Formula; Space group; System; Functional; Remark; Result
Sc2Pt5Zn; Pbam; (100) surface, 5.6 Å film; r2SCAN meta-GGA; -; γ_surf 1.97 J/m²
Nb₂MoGe₂ (niobium molybdenum germanide); P4/mbm, no. 127; -; GGA-PBEsol; -; bulk modulus 202 GPa
Sb₂S₃; P2₁/c, no. 14; 2D sheet, number of layers: 4; HISS; -; conduction band minimum below the vacuum level 3.71 eV
intermetallic MoCo₃Ni₄; I4/mmm, no. 139; -; GGA-PBEsol; -; "electronic density of states near the Fermi level (within about 0.2 eV) 1.156 states/eV per atom; spin polarisation near the Fermi level -36.00 %; Voigt–Reuss–Hill shear modulus 114.5 GPa; Young's modulus (Voigt–Reuss–Hill average) 297.6 GPa; elastic stiffness constant C11 346.8 GPa; elastic stiffness constant C12 210.2 GPa"
B1 InN; -; In-site Se (SeIn), 1 out of 16; GGA-PBEsol; -; electronic density of states near the Fermi level (within about 0.4 eV) 0.094 states/eV per atom
Ba2ThAg2Se5; C2/m; (010) surface, 8.7 Å film; HSE06 hybrid DFT; -; "nearest-neighbor distance averaged over all atoms 2.748 Å; film thickness t from the outermost nuclear positions 8.027 Å; minimum interatomic distance 2.536 Å"
Mn2FePt2Ni7; Cmmm; neutral Ni-on-Mn antisite, 24-atom cell, from the pure elements; r2SCAN meta-GGA; -; ΔEf 1.31 eV
Ba₂CdPoO₆; Fm3̄m, no. 225; O-site Cl (ClO), 1 out of 24; DFT-LDA; doubtful: it includes the strain energy of another functional's geometry; substitutional energy 1.64 eV
CaInO₂Cl(100); C2/m, no. 12; d_slab = 21.6 Å; GGA-PBEsol; -; γ_surf 0.77 J/m²
LaFeCoB₂ (lanthanum iron cobalt boride); I4̄m2, no. 119; (100) facet, d_slab = 5.4 Å; r2SCAN meta-GGA; -; "nearest-neighbor distance averaged over all atoms 2.130 Å; film thickness t from the outermost nuclear positions 4.040 Å; minimum interatomic distance 1.872 Å"
YSiTe₃; P3̄1m, no. 162; 2D sheet, 1-layer; HSE06+BSE; -; binding energy Eb of the lowest-energy direct exciton 0.538 eV
Hg₃Te₂Cl₂; I2₁3, no. 199; Te-site As (AsTe), 1 out of 8; HSE06 hybrid DFT; -; "calculated HOMO-LUMO energy gap ΔEHL 1.054 eV; net spin magnetization integrated over the cell 1 μB; largest on-site spin moment 0.263 μB"
intermetallic TiAuAl(110); F4̄3m, no. 216; d_slab = 10.7 Å; r2SCAN+SOC; -; workfunction 4.18 eV
Cs₂ThH₂S₄; P1̄, no. 2; S-site Se (SeS) (next to 2 Th), 1 out of 16; GGA-PBEsol; -; "calculated widest gap in the density of states around EF 2.384 eV; calculated HOMO-LUMO energy gap ΔEHL 2.384 eV"
Ti₈Al₂C₃NO₂; Cm, no. 8; -; r2SCAN+rVV10; -; electronic density of states near the Fermi level (within about 0.4 eV) 0.295 states/eV per atom
rock-salt ThN; Fm-3m; (001) surface, 15.4 Å film; HSE06 hybrid DFT; -; electronic density of states near the Fermi level (within about 0.2 eV) 0.353 states/eV per atom